Computed values

At the r²SCAN on r²SCAN+rVV10 geometries level, a C atom (bonded to H, 2 C and Hf; one of 8 alike) of intact adsorbed Hf(MeCp)2Me(OMe) on amorphous SiO2 with 4.1 F atoms/nm² (coverage 0.69 per nm²) (remark: one small patch, and a learned potential made the glass; the surface is metastable, as it has a lower form; partly dissociated, with a bond stretched by over 18%) shows a ground-state Bader charge of C of -0.16 e, a q_Bader(C) with the core hole (hole charge included) of -1.29 e, an adsorbate's uptake of Bader electrons in response to core ionisation (overstates the charge transfer) of 0.06 and a range of initial-state C 1s core-level shifts among like atoms (max − min) of 0.27 eV.
According to r²SCAN on r²SCAN+rVV10 geometries, a C atom (in C2H5Zn; bonded to 3 H and C) of the adsorbed product of the step O-H* + ZnEt2 → O-ZnEt* + C2H6 on hydroxylated monoclinic (-111) HfO2 with surface densities of 2.3 × 10¹⁴ cm⁻² terminal OH, 2.3 × 10¹⁴ cm⁻² bridging OH and 2.3 × 10¹⁴ cm⁻² H2O (coverage 0.76 per nm²) (remark: the product may have lower forms) has a ground-state Bader charge of C of 0.02 e, a q_Bader(C) with the core hole (hole charge included) of -1.09 e and an adsorbate's uptake of Bader electrons in response to core ionisation (overstates the charge transfer) of 0.14.